Computed values

When Al-doped rutile TiO2 with 2 Al replacing Ti and 1 O vacancy per 16 formula units (lowest arrangement found, (110) film at -2% biaxial strain, space group Fmm2, the ideal rutile cell's axes a ≤ b) is calculated with r2SCAN+rVV10 (remark: not checked against measurements; the rutile cell can't hold a distortion that may lower it; for one orientation of the dopants; undoped rutile TiO2 comes out much too soft; includes local shifts around the defects), the site-averaged Ti polar displacement δa is 0.007 Å, the b component of the average Ti polar displacement is 0.007 Å and the mean polar off-centring of titanium along the c axis is 0.000 Å.
When Ruddlesden-Popper Sr3Ti2O7 with 1 Zr for Ti in 2 formula units (stress-free, space group C2, the ideal Ruddlesden-Popper cell's axes a ≤ b) is calculated with r2SCAN+rVV10 (remark: not checked against measurements; includes local shifts around the defects), the site-averaged Ti polar displacement δa is 0.000 Å, the b component of the average Ti polar displacement is 0.000 Å and the mean polar off-centring of titanium along the c axis is 0.007 Å.
We ran GGA-PBEsol on Ba-alloyed SrTiO3 perovskite with 3 Ba on the Sr sublattice per 4 formula units (lowest arrangement found, (001) film at +1% biaxial strain, space group Pmm2, pseudocubic axes a ≤ b) (remark: not checked against measurements; for one orientation of the dopants; omits the quantum motion that keeps real SrTiO3 non-polar; includes local shifts around the defects) and found that its site-averaged Ti polar displacement δa is 0.124 Å, its b component of the average Ti polar displacement is 0.124 Å and its mean polar off-centring of titanium along the c axis is 0.000 Å.
When Be/Ta co-substituted rutile TiO2 (1 Be and 2 Ta per 16 f.u., each replacing one Ti) (lowest arrangement found, stress-free, space group Cm, the ideal rutile cell's axes a ≤ b) is calculated with LDA (remark: not checked against measurements; the rutile cell is partly reconstructed; the rutile cell can't hold a distortion that may lower it; undoped rutile TiO2 comes out much too soft; includes local shifts around the defects), the site-averaged Ti polar displacement δa is 0.018 Å, the b component of the average Ti polar displacement is 0.007 Å and the mean polar off-centring of titanium along the c axis is 0.000 Å.
When rutile TiO2 with 1 Hf for Ti in 16 formula units (stress-free, space group Fmm2, the ideal rutile cell's axes a ≤ b) is calculated with GGA-PBEsol (remark: not checked against measurements; functionals disagree on whether it's polar; undoped rutile TiO2 comes out much too soft; includes local shifts around the defects), the site-averaged Ti polar displacement δa is 0.000 Å, the b component of the average Ti polar displacement is 0.000 Å and the mean polar off-centring of titanium along the c axis is 0.043 Å.
We ran GGA-PBEsol on anatase (TiO2)_8 containing 3 substitutional Hf at Ti positions (one quasi-random cell, stress-free, space group P2, the ideal anatase cell's axes a ≤ b) (remark: not checked against measurements; includes local shifts around the defects) and found that its site-averaged Ti polar displacement δa is 0.009 Å, its b component of the average Ti polar displacement is 0.009 Å and its mean polar off-centring of titanium along the c axis is 0.000 Å.
When the rutile polymorph of TiO2 ((101) film at +0.5% biaxial strain, space group P1, the ideal rutile cell's axes) is calculated with GGA-PBEsol (remark: not checked against measurements; its symmetry isn't settled; undoped rutile TiO2 comes out much too soft), the site-averaged Ti polar displacement δa is 0.000 Å, the b component of the average Ti polar displacement is 0.000 Å, the mean polar off-centring of titanium along the c axis is 0.000 Å and the ionic polarisation using formal charges is 0.0 μC/cm2.
When the 8-formula-unit perovskite CaTiO3 cell containing 1 Y and 1 Ta in place of Ti atoms (lowest arrangement found, stress-free, space group P1, pseudocubic axes a ≤ b ≤ c) is calculated with GGA-PBEsol (remark: not checked against measurements; includes local shifts around the defects), the site-averaged Ti polar displacement δa is 0.003 Å, the b component of the average Ti polar displacement is 0.045 Å and the mean polar off-centring of titanium along the c axis is 0.012 Å.
When Ga-doped rutile TiO2 with 2 Ga replacing Ti and 1 O vacancy per 8 formula units (lowest arrangement found, (101) film clamped to the lattice of RuO2, space group P1, the ideal rutile cell's axes) is calculated with r2SCAN+rVV10 (remark: not checked against measurements; for one orientation of the dopants; undoped rutile TiO2 comes out much too soft; includes local shifts around the defects), the site-averaged Ti polar displacement δa is 0.049 Å, the b component of the average Ti polar displacement is 0.058 Å, the mean polar off-centring of titanium along the c axis is 0.065 Å and the ionic polarisation using formal charges is 10.8 μC/cm2.
When an anatase cell of 16 TiO2 units in which yttrium replaces 1 of the titanium atoms and fluorine replaces 1 of the oxygen atoms (lowest arrangement found, stress-free, space group Pm, the ideal anatase cell's axes a ≤ b) is calculated with r2SCAN+rVV10 (remark: not checked against measurements; includes local shifts around the defects), the site-averaged Ti polar displacement δa is 0.000 Å, the b component of the average Ti polar displacement is 0.007 Å and the mean polar off-centring of titanium along the c axis is 0.022 Å.
When rutile TiO2 with 2 La for Ti and 1 O vacancy in 8 formula units (lowest arrangement found, (110) film at 0% biaxial strain, space group P1, the ideal rutile cell's axes a ≤ b) is calculated with LDA (remark: not checked against measurements; the rutile cell is partly reconstructed; for one orientation of the dopants; undoped rutile TiO2 comes out much too soft; includes local shifts around the defects), the site-averaged Ti polar displacement δa is 0.033 Å, the b component of the average Ti polar displacement is 0.023 Å, the mean polar off-centring of titanium along the c axis is 0.047 Å and the ionic polarisation using formal charges is 7.9 μC/cm2.
We ran LDA on Ba-alloyed SrTiO3 perovskite with 4 Ba on the Sr sublattice per 8 formula units (one quasi-random cell, (110) film at +2% biaxial strain, space group Cc, pseudocubic axes a ≤ b) (remark: not checked against measurements; for one orientation of the dopants; omits the quantum motion that keeps real SrTiO3 non-polar; includes local shifts around the defects) and found that its site-averaged Ti polar displacement δa is 0.062 Å, its b component of the average Ti polar displacement is 0.062 Å and its mean polar off-centring of titanium along the c axis is 0.125 Å.
We ran GGA-PBEsol on Al-doped rutile TiO2 with 2 Al replacing Ti and 1 O vacancy per 8 formula units (lowest arrangement found, (101) film strained 50% of the way to the lattice of MoO2, space group P1, the ideal rutile cell's axes) (remark: not checked against measurements; undoped rutile TiO2 comes out much too soft; includes local shifts around the defects) and found that its site-averaged Ti polar displacement δa is 0.060 Å, its b component of the average Ti polar displacement is 0.061 Å and its mean polar off-centring of titanium along the c axis is 0.046 Å.
When anatase TiO2 with 1 Pb for Ti and 2 Ta for Ti in 8 formula units (lowest arrangement found, stress-free, space group P2, the ideal anatase cell's axes a ≤ b) is calculated with GGA-PBEsol (remark: not checked against measurements; functionals disagree on how polar it is; includes local shifts around the defects), the site-averaged Ti polar displacement δa is 0.010 Å, the b component of the average Ti polar displacement is 0.010 Å, the mean polar off-centring of titanium along the c axis is 0.000 Å and the ionic polarisation using formal charges is 4.8 μC/cm2.
We ran LDA on an anatase-based superlattice with TiO2 and SiO2 layers parallel to the (001) plane (3 and 1 cation planes in turn, stress-free, space group C2, the ideal anatase cell's axes a ≤ b) (remark: not checked against measurements) and found that its site-averaged Ti polar displacement δa is 0.014 Å, its b component of the average Ti polar displacement is 0.014 Å, its mean polar off-centring of titanium along the c axis is 0.000 Å and its ionic polarisation using formal charges is 1.9 μC/cm2.
When anatase (TiO2)_8 containing 1 substitutional Zr at Ti positions ((101) film at +2% biaxial strain, space group P1, the ideal anatase cell's axes) is calculated with LDA (remark: not checked against measurements; includes local shifts around the defects), the site-averaged Ti polar displacement δa is 0.006 Å, the b component of the average Ti polar displacement is 0.007 Å and the mean polar off-centring of titanium along the c axis is 0.002 Å.